GaIrY2 (P21/m) by phonons alone in r2SCAN, at 300 K -> mean free path of electrons at 300 K in r2SCAN 2.7 nm
MgSb2Se4 (R-3m) by a photodiode's simulation (drift-diffusion, with HSE06's gap and carriers and r2SCAN+rVV10's spectrum) -> photodiode bandwidth 7.08 GHz, bandwidth-efficiency product 7.08 GHz, saturation current density 1991.3 A/cm², quantum efficiency at 850 nm 100 %